DFT results

- gas-phase reaction HfEtCl3 → HfCl3 + Et: PBE0-D3(BJ) reactant Hf-C distance to the leaving group 2.162 angstrom, summed Wiberg-Mayer bond order to the departing ligand 0.92, relaxed force constant of the cleaved bond, before cleavage 215 N/m, q_Bader(leaving ligand) in the reactant -0.46 e, electronic dissociation energy to frozen fragments 352 kJ mol⁻¹
- gas-phase reaction Hf(nPr)4 → Hf(nPr)3 + nPr: PBE0-D3(BJ) reactant Hf-C distance to the leaving group 2.210 angstrom, summed Wiberg-Mayer bond order to the departing ligand 0.86, relaxed force constant of the cleaved bond, before cleavage 183 N/m, q_Bader(leaving ligand) in the reactant -0.56 e, electronic dissociation energy to frozen fragments 365 kJ mol⁻¹
- the gas-phase reaction HfPh4 → HfPh3 + Ph: PBE0-D3(BJ) reactant Hf-C distance to the leaving group 2.192 angstrom, summed Wiberg-Mayer bond order to the departing ligand 0.84, relaxed force constant of the cleaved bond, before cleavage 202 N/m, q_Bader(leaving ligand) in the reactant -0.58 e, electronic dissociation energy to frozen fragments 410 kJ mol⁻¹
- gas-phase reaction Hf(iPr)(NMe2)3 → Hf(NMe2)3 + iPr: PBE0-D3(BJ) reactant Hf-C distance to the leaving group 2.251 angstrom, summed Wiberg-Mayer bond order to the departing ligand 0.74, relaxed force constant of the cleaved bond, before cleavage 170 N/m, q_Bader(leaving ligand) in the reactant -0.59 e, electronic dissociation energy to frozen fragments 332 kJ mol⁻¹
- gas-phase reaction Hf(CH2tBu)Cl3 → HfCl3 + CH2tBu: PBE0-D3(BJ) reactant Hf-C distance to the leaving group 2.167 angstrom, summed Wiberg-Mayer bond order to the departing ligand 0.90, relaxed force constant of the cleaved bond, before cleavage 203 N/m, q_Bader(leaving ligand) in the reactant -0.47 e, electronic dissociation energy to frozen fragments 366 kJ mol⁻¹
- gas-phase reaction Hf(NMe2)3(dmp) → Hf(NMe2)3 + dmp, dmp: 3-dimethylaminopropyl: PBE0-D3(BJ) reactant Hf-C distance to the leaving group 2.265 angstrom, reactant Hf-N distance to the leaving group 2.565 angstrom, summed Wiberg-Mayer bond order to the departing ligand 1.00, q_Bader(leaving ligand) in the reactant -0.57 e, electronic dissociation energy to frozen fragments 444 kJ mol⁻¹
- gas-phase reaction Hf(CF3)(OMe)3 → Hf(OMe)3 + CF3: PBE0-D3(BJ) reactant Hf-C distance to the leaving group 2.308 angstrom, summed Wiberg-Mayer bond order to the departing ligand 0.68, relaxed force constant of the cleaved bond, before cleavage 168 N/m, q_Bader(leaving ligand) in the reactant -0.67 e, electronic dissociation energy to frozen fragments 364 kJ mol⁻¹
- gas-phase reaction HfPh(OMe)3 → Hf(OMe)3 + Ph: PBE0-D3(BJ) reactant Hf-C distance to the leaving group 2.226 angstrom, summed Wiberg-Mayer bond order to the departing ligand 0.77, relaxed force constant of the cleaved bond, before cleavage 196 N/m, q_Bader(leaving ligand) in the reactant -0.60 e, electronic dissociation energy to frozen fragments 387 kJ mol⁻¹
- the gas-phase reaction Hf(vinyl)(OMe)3 → Hf(OMe)3 + vinyl: PBE0-D3(BJ) reactant Hf-C distance to the leaving group 2.218 angstrom, summed Wiberg-Mayer bond order to the departing ligand 0.79, relaxed force constant of the cleaved bond, before cleavage 199 N/m, q_Bader(leaving ligand) in the reactant -0.60 e, electronic dissociation energy to frozen fragments 393 kJ mol⁻¹